Calculated properties

## W2MoSi6 (Fmmm), neutral W vacancy, 27-atom cell
DFT-PBE results
mean outward displacement of first-shell atoms from the defect site: -0.028 Å
maximum host-atom displacement Δr$_{max}$: 0.043 Å

## Sn2Ge3Si3 (P1), neutral Si vacancy (site 1 of 3), 32-atom cell
DFT-PBE results
mean outward displacement of first-shell atoms from the defect site: -0.399 Å
maximum host-atom displacement Δr$_{max}$: 0.595 Å

## ordered Si$_{1.5}$Ge$_{1.5}$N$_4$ (Pm), neutral point defect $\mathrm{Si_{Ge}}$ (site 2 of 3), 28-site supercell
DFT-PBE results
mean outward displacement of first-shell atoms from the defect site: -0.084 Å
maximum host-atom displacement Δr$_{max}$: 0.093 Å

## ScZrCu$_2$ (P4/mmm), neutral point defect $\mathrm{Vac_{Zr}}$, 32-site supercell
DFT-PBEsol results
mean outward displacement of first-shell atoms from the defect site: -0.013 Å
maximum host-atom displacement Δr$_{max}$: 0.170 Å

## HfZr2TiN4 (Pmm2), neutral N vacancy (site 3 of 4), 32-atom cell
DFT-r2SCAN results
mean outward displacement of first-shell atoms from the defect site: 0.056 Å
maximum host-atom displacement Δr$_{max}$: 0.078 Å

## ordered In$_{0.25}$Ga$_{0.75}$N (P3m1), neutral point defect $\mathrm{Vac_{In}}$, 32-site supercell
DFT-PBEsol results
mean outward displacement of first-shell atoms from the defect site: 0.056 Å
maximum host-atom displacement Δr$_{max}$: 0.181 Å

## FePd (P63/mmc), neutral Pd-on-Fe antisite, 36-atom cell
DFT-PBEsol results
mean outward displacement of first-shell atoms from the defect site: 0.047 Å
maximum host-atom displacement Δr$_{max}$: 0.056 Å

## NaBiSSe (R3m), neutral point defect $\mathrm{Vac_{Bi}}$, 28-site supercell
DFT-PBEsol results
mean outward displacement of first-shell atoms from the defect site: 0.174 Å
maximum host-atom displacement Δr$_{max}$: 0.264 Å

## AlSb (P3m1), neutral point defect $\mathrm{Vac_{Sb}}$, -0.75% biaxial strain in the (0001) plane, 36-atom supercell
DFT-PBEsol results
mean outward displacement of first-shell atoms from the defect site: -0.452 Å
maximum host-atom displacement Δr$_{max}$: 0.864 Å

## TiPtPd2Si4 (Pm), neutral Si-on-Pd antisite (11-fold site), 32-atom cell
DFT (LDA) results
mean outward displacement of first-shell atoms from the defect site: -0.002 Å
maximum host-atom displacement Δr$_{max}$: 0.210 Å

## IrCuAl4 (R-3m), neutral Cu vacancy, 24-atom cell
DFT-r2SCAN results
mean outward displacement of first-shell atoms from the defect site: 0.032 Å
maximum host-atom displacement Δr$_{max}$: 0.050 Å

## MgCr$_2$O$_4$ (I4$_1$/amd), neutral point defect $\mathrm{Vac_{Cr}}$, 28-site supercell
DFT-PBE results
mean outward displacement of first-shell atoms from the defect site: 0.187 Å
maximum host-atom displacement Δr$_{max}$: 0.268 Å

## ordered W$_{0.25}$Mo$_{0.75}$SSe (P3m1), neutral point defect $\mathrm{Vac_{Mo}}$ (next to 6 Se), 36-site supercell
PBE+D3(BJ) results
mean outward displacement of first-shell atoms from the defect site: -0.104 Å
maximum host-atom displacement Δr$_{max}$: 0.116 Å

## GeCrTe$_3$ (R-3), neutral point defect $\mathrm{Vac_{Cr}}$, 30-site supercell
rev-vdW-DF2 results
mean outward displacement of first-shell atoms from the defect site: 0.082 Å
maximum host-atom displacement Δr$_{max}$: 0.110 Å

## CsBaSb$_4$ (Pm), neutral point defect $\mathrm{Vac_{Ba}}$, 36-site supercell
DFT-PBE results
mean outward displacement of first-shell atoms from the defect site: -0.037 Å
maximum host-atom displacement Δr$_{max}$: 0.541 Å

## TaWMoRu (F-43m), neutral point defect $\mathrm{Ru_{Mo}}$, 32-site supercell
DFT-PBEsol results
mean outward displacement of first-shell atoms from the defect site: 0.050 Å
maximum host-atom displacement Δr$_{max}$: 0.099 Å